First-principles data

| formula | symmetry | system | functional | result |
|---|---|---|---|---|
| Y2MgSiO6 | P21/c | interstitial Cu | r2SCAN, against HSE06's band edges | EC − ED 1.53 eV; acceptor ionisation energy (EA − EV) 5.85 eV; energy separation between the deepest defect level and the nearest band edge 1.92 eV |
| Ga3RbO5 | R-3c | - | DFT-r2SCAN | bulk elastic modulus 158 GPa |
| BiO2 | P2/c | - | DFT-r2SCAN | net magnetization 0.00 μB/atom |
| Sn4PbBa3O12 | P4mm | - | DFT-r2SCAN | bulk elastic modulus 152 GPa |